Simulation summary

Crystal & System & Theory & Remark & ²H QCC (C_Q) [MHz] & Asymmetry parameter η of the electric field gradient tensor \\
\hline
amorphous oxide of In and Zn in the atomic ratio 1:5 & H atom (neighbours Zn at 1.76 Å (which has 3 O), Zn at 1.78 Å (3 O), Zn at 1.88 Å (3 O); nearest O at 2.70 and 2.79 Å) at an O vacancy holding one H (charge -1; as H on metal; the missing O was bonded to 4 Zn; nearest metals Zn at 1.9 Å, Zn at 1.9 Å, Zn at 2.0 Å, Zn at 2.5 Å and In at 3.0 Å) & r²SCAN & such values missed their lab check, which had only other elements; a learned potential made the glass; it may ionize in a larger cell; metals trap two of the electrons, and in HSE06 such forms are almost never as stable as charge +1 & 0.038 & 0.80 \\
amorphous oxide of In and Zn in the atomic ratio 1:2 & H atom (of a hydroxyl; nearest O at 0.973 and 1.93 Å; its O has In at 2.22 Å (which has 6 O), In at 2.26 Å (6 O), Zn at 2.29 Å (5 O)) at interstitial H (charge +1; as a hydroxyl; nearest metals Zn at 2.3 Å, Zn at 2.5 Å, In at 2.7 Å, In at 2.7 Å and In at 2.7 Å) & LAK on r²SCAN geometries & such values missed their lab check, which had only other elements; a learned potential made the glass & 0.269 & 0.07 \\
amorphous oxide of Ga and Zn in the atomic ratio 2:1 & H atom (of a hydroxyl; nearest O at 0.987 and 1.87 Å; its O has Ga at 1.90 Å (which has 4 O), Zn at 1.98 Å (4 O), Zn at 2.46 Å (3 O)) at interstitial H (charge -1; as a hydroxyl; nearest metals Ga at 2.4 Å, Zn at 2.5 Å, Zn at 2.6 Å, Zn at 2.6 Å and Ga at 2.7 Å) & HSE06 on r²SCAN geometries & such values missed their lab check, which had only other elements; a learned potential made the glass; metals trap two of the electrons; includes a lasting rearrangement of the glass & 0.228 & 0.05 \\
amorphous In-Zn oxide (In:Zn = 5:1) & H atom (neighbours In at 1.75 Å (which has 4 O), In at 2.38 Å (5 O); nearest O at 2.66 and 2.88 Å) at an O vacancy holding two H (charge 0; as two H on metals; the missing O was bonded to 3 In; nearest metals In at 2.0 Å, In at 2.3 Å, In at 2.5 Å, Zn at 2.9 Å and In at 3.4 Å) & r²SCAN & such values missed their lab check, which had only other elements; a learned potential made the glass & 0.056 & 0.24 \\
amorphous oxide of Ga and Zn in the atomic ratio 1:1 & H atom (neighbours Zn at 1.55 Å (which has 3 O), Zn at 2.20 Å (4 O); nearest O at 2.52 and 2.54 Å) at interstitial H (charge -1; as H on metal; nearest metals Zn at 1.6 Å, Zn at 2.2 Å, Zn at 2.4 Å, Zn at 2.8 Å and Ga at 2.8 Å) & LAK on r²SCAN geometries & such values missed their lab check, which had only other elements; a learned potential made the glass; usually not the lowest form at this charge; includes a lasting rearrangement of the glass & 0.075 & 0.03 \\
amorphous In-Ga-Zn oxide (In:Ga:Zn = 3:1:2) & H atom (neighbours In at 1.81 Å (which has 4 O), In at 2.16 Å (4 O); nearest O at 2.49 and 2.81 Å) at an O vacancy holding one H (charge -1; as H on metal; the missing O was bonded to 3 In; nearest metals In at 1.9 Å, In at 2.2 Å, In at 2.2 Å, Zn at 3.5 Å and Zn at 3.5 Å) & LAK on r²SCAN geometries & such values missed their lab check, which had only other elements; a learned potential made the glass; it may ionize in a larger cell; metals trap two of the electrons, and in HSE06 such forms are almost never as stable as charge +1; includes a lasting rearrangement of the glass & 0.066 & 0.03 \\
amorphous oxide of In and Ga in the atomic ratio 2:1 & H atom (neighbours In at 1.86 Å (which has 6 O), In at 2.11 Å (3 O); nearest O at 2.47 and 2.62 Å) at an O vacancy with one H 2.6 Å away (charge -1; as H on metal; the missing O was bonded to 2 In and 1 Ga; the metals nearest to the vacant site are In at 1.4 Å, In at 1.9 Å, Ga at 2.2 Å, In at 3.4 Å and In at 3.4 Å) & HSE06 on r²SCAN geometries & such values missed their lab check, which had only other elements; a learned potential made the glass; metals trap two of the electrons, and in HSE06 such forms are almost never as stable as charge +1 & 0.042 & 0.20 \\
In-Ga-Zn oxide (amorphous, 1:4:1 metal atomic ratio) & H atom (of a hydroxyl; nearest O at 0.961 and 2.34 Å; its O has Zn at 1.96 Å (which has 4 O), Ga at 2.12 Å (5 O), In at 2.52 Å (6 O)) at interstitial H (charge -1; as a hydroxyl; nearest metals Ga at 2.4 Å, Zn at 2.4 Å, Ga at 2.5 Å, Ga at 2.5 Å and In at 2.8 Å) & r²SCAN & such values missed their lab check, which had only other elements; a learned potential made the glass; metals trap two of the electrons, and in HSE06 such forms are almost never as stable as charge +1 & 0.314 & 0.07 \\
In-Ga-Zn oxide (amorphous, 1:2:1 metal atomic ratio) & H atom (neighbours In at 1.75 Å (which has 5 O), Ga at 1.81 Å (4 O); nearest O at 2.19 and 2.49 Å) at interstitial H (charge -1; as H on metal; nearest metals In at 1.7 Å, Ga at 1.8 Å, Ga at 2.5 Å, Zn at 3.1 Å and Ga at 3.4 Å) & LAK on r²SCAN geometries & such values missed their lab check, which had only other elements; a learned potential made the glass; usually not the lowest form at this charge; includes a lasting rearrangement of the glass & 0.066 & 0.47 \\
low-density amorphous InGaZnO$_4$ (5.53 g/cm³) & H atom (neighbours In at 1.73 Å (which has 4 O); nearest O at 2.27 and 2.79 Å) at an O vacancy with one H 4.3 Å away (charge +1; as H on metal; the missing O was bonded to 3 Ga and 1 Zn; the metals nearest to the vacant site are Ga at 2.1 Å, Zn at 2.2 Å, Ga at 2.4 Å, Ga at 2.5 Å and Ga at 3.1 Å) & HSE06 on r²SCAN geometries & such values missed their lab check, which had only other elements; a learned potential made the glass; the structure isn't a minimum in HSE06 & 0.053 & 0.05 \\
amorphous In-Ga-Zn oxide (In:Ga:Zn = 2:1:1) & H atom (neighbours In at 1.74 Å (which has 4 O); nearest O at 2.55 and 2.84 Å) at an O vacancy with one H 2.1 Å away (charge -1; as H on metal; the missing O was bonded to 2 In and 1 Ga; the metals nearest to the vacant site are Ga at 1.5 Å, In at 1.7 Å, In at 2.3 Å, Ga at 3.8 Å and In at 3.9 Å) & HSE06 on r²SCAN geometries & such values missed their lab check, which had only other elements; a learned potential made the glass; metals trap two of the electrons, and in HSE06 such forms are almost never as stable as charge +1 & 0.057 & 0.10 \\
amorphous In$_2$O$_3$ (a-In$_2$O$_3$) & H atom (of a hydroxyl; nearest O at 0.971 and 2.35 Å; its O has In at 2.17 Å (which has 6 O), In at 2.21 Å (5 O), In at 2.38 Å (6 O)) at interstitial H (charge +1; as a hydroxyl; nearest metals In at 2.7 Å, In at 2.7 Å, In at 2.7 Å, In at 3.2 Å and In at 3.8 Å) & HSE06 on r²SCAN geometries & such values missed their lab check, which had only other elements; a learned potential made the glass; the structure isn't a minimum in HSE06 & 0.288 & 0.03 \\
amorphous oxide of Ga and Zn in the atomic ratio 1:2 & H atom (of a hydroxyl; nearest O at 0.979 and 1.85 Å; its O has Ga at 1.90 Å (which has 4 O), Ga at 2.24 Å (5 O), Zn at 2.28 Å (4 O)) at interstitial H (charge +1; as a hydroxyl; nearest metals Ga at 2.4 Å, Zn at 2.5 Å, Zn at 2.5 Å, Zn at 2.7 Å and Zn at 2.7 Å) & HSE06 on r²SCAN geometries & such values missed their lab check, which had only other elements; a learned potential made the glass; includes a lasting rearrangement of the glass & 0.248 & 0.06 \\
In-Ga-Zn oxide (amorphous, 1:3:6 metal atomic ratio) & H atom (neighbours Zn at 1.66 Å (which has 3 O), Zn at 1.68 Å (3 O); nearest O at 2.78 and 2.96 Å) at an O vacancy holding one H (charge +1; as H on metal; the missing O was bonded to 4 Zn; nearest metals Zn at 2.0 Å, Zn at 2.0 Å, Zn at 2.9 Å, Zn at 2.9 Å and Zn at 3.3 Å) & r²SCAN & such values missed their lab check, which had only other elements; a learned potential made the glass & 0.048 & 0.89 \\
amorphous In-Ga-Zn oxide (In:Ga:Zn = 3:1:1) & H atom (of a hydroxyl; nearest O at 0.984 and 1.72 Å; its O has In at 2.12 Å (which has 6 O), In at 2.28 Å (5 O)) at interstitial H (charge -1; as a hydroxyl; nearest metals Ga at 2.4 Å, In at 2.5 Å, In at 2.6 Å, Ga at 2.9 Å and In at 3.1 Å) & HSE06 on r²SCAN geometries & such values missed their lab check, which had only other elements; a learned potential made the glass; it may ionize in a larger cell; metals trap two of the electrons, and in HSE06 such forms are almost never as stable as charge +1; includes a lasting rearrangement of the glass & 0.232 & 0.11 \\
amorphous In-Ga-Zn oxide (In:Ga:Zn = 10:1:1) & H atom (of a hydroxyl; nearest O at 0.974 and 2.27 Å; its O has In at 2.14 Å (which has 6 O), In at 2.20 Å (5 O), In at 2.39 Å (6 O)) at an O vacancy holding two H (charge +2; as one H on metal and a hydroxyl; the missing O was bonded to 2 In and 1 Ga; nearest metals Ga at 1.8 Å, In at 2.0 Å, In at 2.3 Å, In at 3.2 Å and In at 3.5 Å) & HSE06 on r²SCAN geometries & such values missed their lab check, which had only other elements; a learned potential made the glass & 0.272 & 0.04 \\
amorphous oxide of Ga and Zn in the atomic ratio 1:5 & H atom (of a hydroxyl; nearest O at 0.995 and 1.71 Å; its O has Ga at 1.89 Å (which has 4 O), Zn at 2.10 Å (3 O), Zn at 2.44 Å (5 O)) at an O vacancy holding two H (charge +2; as one H on metal and a hydroxyl; the missing O was bonded to 4 Zn; nearest metals Zn at 1.9 Å, Zn at 2.0 Å, Zn at 2.4 Å, Zn at 2.7 Å and Zn at 3.5 Å) & HSE06 on r²SCAN geometries & such values missed their lab check, which had only other elements; a learned potential made the glass & 0.202 & 0.04 \\
In-Ga-Zn oxide (amorphous, 2:1:3 metal atomic ratio) & H atom (neighbours In at 1.78 Å (which has 4 O), In at 2.36 Å (5 O); nearest O at 2.45 and 2.60 Å) at an O vacancy holding two H (charge +2; as one H on metal and a hydroxyl; the missing O was bonded to 3 In and 1 Zn; nearest metals In at 2.0 Å, Zn at 2.3 Å, In at 2.4 Å, In at 2.8 Å and Zn at 2.8 Å) & r²SCAN & such values missed their lab check, which had only other elements; a learned potential made the glass & 0.049 & 0.20 \\
amorphous oxide of In and Ga in the atomic ratio 1:5 & H atom (of a hydroxyl; nearest O at 0.965 and 2.26 Å; its O has Ga at 1.95 Å (which has 5 O), Ga at 2.18 Å (5 O)) at interstitial H (charge -1; as a hydroxyl; nearest metals Ga at 2.6 Å, Ga at 2.7 Å, Ga at 2.8 Å, Ga at 2.9 Å and Ga at 3.0 Å) & LAK on r²SCAN geometries & such values missed their lab check, which had only other elements; a learned potential made the glass; metals trap two of the electrons, and in HSE06 such forms are almost never as stable as charge +1; includes a lasting rearrangement of the glass & 0.296 & 0.04 \\
amorphous oxide of In and Zn in the atomic ratio 2:1 & H atom (neighbours Zn at 1.71 Å (which has 3 O), In at 1.88 Å (5 O); nearest O at 2.60 and 2.64 Å; H at 2.26 Å) at an O vacancy holding two H (charge 0; as two H on metals; the missing O was bonded to 2 In and 2 Zn; nearest metals Zn at 2.1 Å, In at 2.3 Å, In at 2.5 Å, In at 3.0 Å and Zn at 3.3 Å) & HSE06 on r²SCAN geometries & such values missed their lab check, which had only other elements; a learned potential made the glass; includes a lasting rearrangement of the glass & 0.060 & 0.29 \\
In-Ga-Zn oxide (amorphous, 3:2:1 metal atomic ratio) & H atom (of a hydroxyl; nearest O at 0.996 and 1.68 Å; its O has Ga at 2.02 Å (which has 5 O), In at 2.16 Å (5 O), In at 2.27 Å (6 O)) at an O vacancy holding two H (charge +2; as one H on metal and a hydroxyl; the missing O was bonded to 2 In, 1 Ga and 1 Zn; nearest metals Zn at 1.8 Å, Ga at 1.9 Å, In at 2.8 Å, In at 2.8 Å and In at 3.2 Å) & r²SCAN & such values missed their lab check, which had only other elements; a learned potential made the glass & 0.198 & 0.06 \\
amorphous In-Ga oxide (In:Ga = 1:2) & H atom (neighbours In at 1.81 Å (which has 4 O), In at 1.86 Å (5 O); nearest O at 2.28 and 2.51 Å) at interstitial H (charge -1; as H on metal; nearest metals In at 1.8 Å, In at 1.9 Å, Ga at 2.6 Å, Ga at 3.0 Å and Ga at 3.1 Å) & r²SCAN & such values missed their lab check, which had only other elements; a learned potential made the glass; usually not the lowest form at this charge; includes a lasting rearrangement of the glass & 0.069 & 0.21 \\
amorphous Ga$_2$O$_3$ (a-Ga$_2$O$_3$) & H atom (neighbours Ga at 1.58 Å (which has 4 O); nearest O at 2.57 and 2.62 Å; H at 2.26 Å) at an O vacancy holding two H (charge 0; as two H on metals; the missing O was bonded to 3 Ga; nearest metals Ga at 1.8 Å, Ga at 1.9 Å, Ga at 2.0 Å, Ga at 2.8 Å and Ga at 3.2 Å) & HSE06 on r²SCAN geometries & such values missed their lab check, which had only other elements; a learned potential made the glass & 0.073 & 0.05 \\
In-Ga-Zn oxide (amorphous, 1:1:2 metal atomic ratio) & H atom (neighbours Zn at 1.73 Å (which has 3 O), In at 1.97 Å (5 O); nearest O at 2.64 and 2.91 Å) at interstitial H (charge -1; as H on metal; nearest metals Zn at 1.7 Å, In at 2.0 Å, In at 2.8 Å, Zn at 3.1 Å and Ga at 3.4 Å) & r²SCAN & such values missed their lab check, which had only other elements; a learned potential made the glass; usually not the lowest form at this charge & 0.060 & 0.18 \\
In-Ga-Zn oxide (amorphous, 5:1:6 metal atomic ratio) & H atom (neighbours Zn at 1.63 Å (which has 3 O), Zn at 1.86 Å (5 O), In at 2.01 Å (5 O), Zn at 2.16 Å (4 O); nearest O at 2.38 and 2.41 Å) at interstitial H (charge -1; as H on metal; nearest metals Zn at 1.6 Å, Zn at 1.9 Å, In at 2.0 Å, Zn at 2.2 Å and In at 3.4 Å) & LAK on r²SCAN geometries & such values missed their lab check, which had only other elements; a learned potential made the glass; usually not the lowest form at this charge & 0.039 & 0.56 \\
In-Ga-Zn oxide (amorphous, 1:3:2 metal atomic ratio) & H atom (neighbours Ga at 1.67 Å (which has 3 O), Ga at 1.85 Å (3 O); nearest O at 2.69 and 2.70 Å) at an O vacancy holding one H (charge +1; as H on metal; the missing O was bonded to 2 Ga and 1 Zn; nearest metals Ga at 1.8 Å, Ga at 1.9 Å, Zn at 2.2 Å, Ga at 2.9 Å and Zn at 3.4 Å) & LAK on r²SCAN geometries & such values missed their lab check, which had only other elements; a learned potential made the glass & 0.076 & 0.16 \\
In-Ga-Zn oxide (amorphous, 2:3:1 metal atomic ratio) & H atom (neighbours Ga at 1.63 Å (which has 4 O); nearest O at 2.48 and 2.64 Å) at an O vacancy holding one H (charge -1; as H on metal; the missing O was bonded to 1 In, 2 Ga and 1 Zn; nearest metals Ga at 1.6 Å, Ga at 1.8 Å, Zn at 2.5 Å, In at 2.8 Å and Ga at 3.3 Å) & r²SCAN & such values missed their lab check, which had only other elements; a learned potential made the glass; metals trap two of the electrons, and in HSE06 such forms are almost never as stable as charge +1 & 0.055 & 0.10 \\
amorphous In-Zn oxide (In:Zn = 1:1) & H atom (neighbours Zn at 1.64 Å (which has 3 O), In at 1.93 Å (5 O), Zn at 2.19 Å (4 O); nearest O at 2.57 and 2.62 Å) at interstitial H (charge -1; as H on metal; nearest metals Zn at 1.6 Å, In at 1.9 Å, Zn at 2.2 Å, In at 3.2 Å and In at 3.2 Å) & r²SCAN & such values missed their lab check, which had only other elements; a learned potential made the glass; usually not the lowest form at this charge & 0.051 & 0.80 \\
amorphous Ga-Zn oxide (Ga:Zn = 5:1) & H atom (of a hydroxyl; nearest O at 0.981 and 1.65 Å; its O has Ga at 1.85 Å (which has 4 O), Zn at 2.13 Å (5 O)) at interstitial H (charge -1; as a hydroxyl; nearest metals Ga at 2.3 Å, Ga at 2.5 Å, Ga at 2.6 Å, Zn at 2.7 Å and Ga at 2.9 Å) & HSE06 on r²SCAN geometries & such values missed their lab check, which had only other elements; a learned potential made the glass; metals trap two of the electrons & 0.238 & 0.09 \\
amorphous In-Ga-Zn oxide (In:Ga:Zn = 5:1:3) & H atom (neighbours Ga at 1.61 Å (which has 4 O), Zn at 1.78 Å (3 O); nearest O at 2.26 and 2.57 Å) at an O vacancy with one H 3.8 Å away (charge -1; as H on metal; the missing O was bonded to 1 Ga and 2 Zn; the metals nearest to the vacant site are In at 1.6 Å, In at 1.8 Å, Zn at 1.9 Å, Zn at 3.5 Å and In at 3.6 Å) & LAK on r²SCAN geometries & such values missed their lab check, which had only other elements; a learned potential made the glass; it may ionize in a larger cell; metals trap two of the electrons, and in HSE06 such forms are almost never as stable as charge +1 & 0.083 & 0.25 \\
amorphous oxide of In and Ga in the atomic ratio 1:1 & H atom (neighbours Ga at 1.64 Å (which has 3 O), In at 1.85 Å (3 O); nearest O at 2.69 and 2.73 Å) at an O vacancy holding one H (charge -1; as H on metal; the missing O was bonded to 1 In and 2 Ga; nearest metals Ga at 1.7 Å, In at 2.0 Å, Ga at 3.0 Å, Ga at 3.5 Å and Ga at 3.5 Å) & LAK on r²SCAN geometries & such values missed their lab check, which had only other elements; a learned potential made the glass; it may ionize in a larger cell; metals trap two of the electrons, and in HSE06 such forms are almost never as stable as charge +1; includes a lasting rearrangement of the glass & 0.088 & 0.25 \\
amorphous In-Ga-Zn oxide (In:Ga:Zn = 4:1:1) & H atom (neighbours Zn at 1.64 Å (which has 4 O), In at 1.86 Å (4 O); nearest O at 2.44 and 2.53 Å) at interstitial H (charge -1; as H on metal; nearest metals Zn at 1.6 Å, In at 1.9 Å, Ga at 2.8 Å, In at 2.9 Å and Ga at 3.0 Å) & r²SCAN & such values missed their lab check, which had only other elements; a learned potential made the glass; usually not the lowest form at this charge; includes a lasting rearrangement of the glass & 0.051 & 0.77 \\